zeta-Nb$_2$O$_5$, interstitial K atom by r2SCAN meta-GGA (remark: this charge state isn't settled) -> shortest K–O bond length, q = 0 2.23 Å
HfZrO4 (P-1), K on Zr's site, an ordered alloy by HSE06 hybrid DFT -> shortest K–O bond length, q = +1 2.30 Å, displacement of K from the lattice site in charge state +1 0.35 Å, shortest K–O bond length, q = 0 2.30 Å, displacement of K from the lattice site in charge state 0 0.23 Å, shortest K–O bond length, q = -1 2.33 Å, displacement of K from the lattice site in charge state -1 0.20 Å